{"formula": "tetragonal Pd₃ZnIn₂", "sg": "#123", "case": "(1 0 1) facet, 12.0 Å thick film", "xc": "hybrid DFT (HSE06)", "electron work function [eV]": 4.22}
{"formula": "tetragonal WPd₉Zn₂", "sg": "#123", "case": "Au_Pd defect (site 3 of 4), doped with 11.1% gold", "xc": "DFT (r2SCAN)", "a [Å]": 3.913, "c lattice constant [Å]": 11.64, "average distance from the dopant site to its 12 nearest neighbors [Å]": 2.787, "relative variation of the volume per atom [%]": 1.291}
{"formula": "tetragonal Ti₄MoNi", "sg": "#123", "case": "(1 1 0) facet, 8.7 Å thick film", "xc": "mBEEF", "calculated E_gap [eV]": 0.00}
{"formula": "tetragonal Mg₅Sc₃", "sg": "#139", "case": "(1 0 0) facet, 10.0 Å thick film", "xc": "DFT (r2SCAN)", "density of states N(E) averaged over approximately E_F ± 0.2 eV [states/eV per atom]": 1.079}
{"formula": "triclinic Hf₄Zr₃C₂N₅", "sg": "#1", "xc": "DFT (r2SCAN)", "density of states N(E) averaged over approximately E_F ± 0.4 eV [states/eV per atom]": 0.264}
{"formula": "monoclinic MgGeNb₂O₈", "sg": "#8", "case": "Mo_Nb defect (site 2 of 2), 1/8 substitution", "xc": "DFT (r2SCAN)", "a [Å]": 12.43, "lattice parameter b [Å]": 3.825, "c lattice constant [Å]": 6.577, "average distance from the dopant site to its 6 nearest neighbors [Å]": 1.986, "relative variation of the volume per atom [%]": -0.217}
{"formula": "BaPtBi", "sg": "P63/mmc", "case": "(11-20) surface, 9.4 Å film", "xc": "DFT (r2SCAN)", "γ_surf [J/m^2]": 0.64}
{"formula": "orthorhombic ZrPtGa₂", "sg": "#62", "case": "(0 0 1) facet, 4.9 Å thick film", "xc": "DFT (PBEsol)", "γ_surf [J/m^2]": 1.77}
{"formula": "Y4GeBi2Te", "sg": "P2/m", "case": "neutral Bi vacancy (site 1 of 2), 32-atom cell, from the pure elements", "xc": "hybrid DFT (HSE06)", "remark": "doubtful: it includes the strain energy of another functional's geometry", "ΔE_f [eV]": 2.81}
{"formula": "cubic Ti₆IrPd", "sg": "#200", "case": "Cu_Ir defect, 1/4 substitution", "xc": "hybrid DFT (HSE06)", "ΔE_sub [eV]": 2.10}
{"formula": "orthorhombic K₂TlPO₄", "sg": "#44", "case": "(1 0 0) facet, 14.2 Å thick film", "xc": "DFT (r2SCAN)", "calculated E_gap [eV]": 2.90}
{"formula": "ScGe2TaO8", "sg": "I-4m2", "case": "neutral H interstitial, 24-atom cell, from the pure elements", "xc": "DFT (PBEsol)", "ΔE_f [eV]": 1.65}
{"formula": "hexagonal YPd₂Si", "sg": "#194", "xc": "r2SCAN+D3(BJ)-ATM", "volume [Å³ per atom]": 17.8}
{"formula": "rhombohedral YNi₂Ga", "sg": "#166", "case": "(11-20) facet, 12.3 Å thick film", "xc": "DFT (r2SCAN)", "electron work function [eV]": 4.16}
{"formula": "rhombohedral MgY₃Sc₃Se₈", "sg": "#166", "case": "neutral V_Se defect (6-fold site), 30-site supercell", "xc": "DFT (r2SCAN)", "mean outward displacement of first-shell atoms from the defect site [Å]": -0.011, "largest displacement magnitude among host-lattice atoms [Å]": 0.086}
{"formula": "trigonal HgAsP", "sg": "#156", "case": "Sn_P defect, 1/9 substitution", "xc": "rVV10", "density of states N(E) averaged over approximately E_F ± 0.4 eV [states/eV per atom]": 0.136}